PBEsol gives the neutral N interstitial (N$_{i}$) in tetragonal SrMg$_2$Zn$_2$ [I4/mmm] (supercell size: 25 atoms, reference: pure elements) an E$_{form}$ of -0.8 eV.

HSE06 predicts that a (110)-oriented Heusler ScPd$_2$Sn surface [Fm$\bar{3}$m] (t$_{film}$ = 6.9 Å) (remark: doubtful: it includes the strain energy of another functional's geometry) has a surface energy σ of 1.2 J m⁻².